Relaxed structures from a DFT study of a free-standing (011) film of 7 cation layers cut from non-polar orthorhombic (Pbcn) ZrO2; indexed on a 5.0 × 5.6 × 5.2 Å cell, bare

They can include metastable forms, forms that only their symmetry keeps from distorting, and reference structures, such as a clean host or a free molecule. Many lattices were held, and may come from another functional. Learned potentials proposed many of the starting structures, and made any amorphous part.

A film (28 O and 14 Zr atoms), relaxed in r2SCAN+rVV10:
42
Lattice="5.0287 0 0 0 7.6415 0 0 0 26" pbc="T T F"
O 0.774 7.405 6.981
O 3.463 2.725 7.244
O 1.054 4.059 7.597
Zr 4.702 1.315 7.771
Zr 0.022 5.745 7.789
O 3.523 7.31 8.006
Zr 2.449 3.417 8.876
O 1.158 1.619 9.157
O 3.764 4.902 9.22
O 1.01 6.111 9.506
O 3.695 1.747 9.694
Zr 2.391 7.617 9.652
O 1.355 3.661 10.84
O 3.641 6.951 11.064
Zr 4.916 5.381 11.172
Zr 0.138 2.006 11.257
O 1.345 0.375 11.458
O 3.931 3.709 11.645
O 1.263 5.615 12.684
O 3.898 1.316 12.81
Zr 2.4 3.906 12.988
Zr 2.624 7.436 13.008
O 1.128 2.382 13.186
O 3.761 5.728 13.313
O 1.094 7.633 14.352
O 3.679 3.324 14.538
Zr 4.887 1.693 14.739
Zr 0.109 5.961 14.825
O 1.383 4.391 14.931
O 3.671 0.039 15.158
O 1.329 1.953 16.303
Zr 2.633 3.726 16.344
O 4.017 5.229 16.491
O 3.866 2.083 16.84
O 1.264 6.438 16.776
Zr 2.577 0.285 17.122
O 1.504 4.032 17.991
Zr 0.323 2.386 18.227
Zr 5.005 5.598 18.208
O 3.973 7.284 18.399
O 1.562 0.975 18.753
O 4.254 3.939 19.019

A film (28 O and 14 Zr atoms), relaxed in r2SCAN+rVV10:
42
Lattice="5.0287 0 0 0 7.6415 0 0 0 26.8" pbc="T T F"
O 1.136 2.168 6.987
O 4.019 4.941 7.349
Zr 2.573 3.531 7.477
Zr 0.237 1.267 8.54
O 1.32 7.187 8.578
O 3.554 2.444 8.704
O 1.488 4.14 8.971
Zr 5.007 5.662 8.96
O 3.908 7.395 9.27
O 1.173 1.664 10.235
O 3.902 4.79 10.441
Zr 2.352 7.56 10.599
Zr 2.515 3.363 10.768
O 1.14 5.916 10.889
O 3.499 1.67 11.266
O 1.1 3.518 12.214
O 3.473 6.857 12.236
Zr 4.855 5.41 12.377
O 1.165 0.308 12.588
Zr 4.94 1.878 12.697
O 3.628 3.754 12.786
O 1.115 5.493 14.009
Zr 2.425 7.369 14.101
O 3.678 1.3 14.21
Zr 2.341 3.838 14.42
O 0.96 2.391 14.562
O 3.616 5.73 14.581
O 0.984 7.577 15.531
O 3.658 3.335 15.907
Zr 5.028 5.883 16.028
Zr 4.868 1.687 16.201
O 1.392 4.46 16.356
O 3.688 7.582 16.562
O 1.397 1.854 17.528
Zr 2.494 3.587 17.837
O 4.005 5.109 17.828
O 1.042 6.807 18.098
O 3.837 2.062 18.216
Zr 2.755 0.339 18.259
Zr 0.06 5.719 19.322
O 1.51 4.31 19.449
O 3.654 7.082 19.813
